DFT results

Task: estimate the PET-OMat-S (machine-learned potential) result for monoclinic Fe6Ni2Pt (C2/m, No. 12).
Answer: lowest optical phonon frequency at Γ (imaginary shown as negative) 114.7 cm-1

Q: What does PET-OMat-S (machine-learned potential) give for tetragonal Ru5SnTi4 (P4/mmm, No. 123)?
A: The lowest optical phonon frequency at Γ (imaginary shown as negative) is 65.46 cm-1.

Q: What does PBEsol give for trigonal AsCuMg (P3m1, No. 156)?
A: The lowest optical phonon frequency at Γ (imaginary shown as negative) is 66.88 cm-1.

Q: What does PBEsol give for cubic GaNiPdTi (F-43m, No. 216)?
A: The lowest optical phonon frequency at Γ (imaginary shown as negative) is 91.26 cm-1.

Q: What does r2SCAN give for hexagonal CGaMnTi (P6_3mc, No. 186) (remark: doubtful)?
A: The lowest optical phonon frequency at Γ (imaginary shown as negative) is 92.35 cm-1.

Task: estimate the PET-OMat-S (machine-learned potential) result for tetragonal MoO4Ta (I4_1md, No. 109) (remark: doubtful: it relaxed to a cell whose proportions differ from the given one's by over 8%).
Answer: lowest optical phonon frequency at Γ (imaginary shown as negative) 103.9 cm-1

Q: What does MACE-MPA-0 (machine-learned potential) give for orthorhombic Fe5Zn (Cmmm, No. 65)?
A: The lowest optical phonon frequency at Γ (imaginary shown as negative) is 96.49 cm-1.

Task: estimate the PET-OMat-S (machine-learned potential) result for monoclinic Mg2O8V3 (C2/m, No. 12).
Answer: lowest optical phonon frequency at Γ (imaginary shown as negative) 167.4 cm-1

Task: estimate the SevenNet-l3i5+D3(BJ) (machine-learned potential) result for cubic FeLiNbSn (F-43m, No. 216).
Answer: lowest optical phonon frequency at Γ (imaginary shown as negative) 118.8 cm-1

Task: estimate the PBEsol result for rhombohedral AsIn5P4 (R-3m, No. 166).
Answer: lowest optical phonon frequency at Γ (imaginary shown as negative) 55.37 cm-1

Q: What does PBEsol give for rhombohedral AlGa3P2Sb2 (R3m, No. 160)?
A: The lowest optical phonon frequency at Γ (imaginary shown as negative) is 40.70 cm-1.

Q: What does PET-OMat-S (machine-learned potential) give for Fe2GeSi (P4/mmm)?
A: The lowest optical phonon frequency at Γ (imaginary shown as negative) is 128.3 cm-1.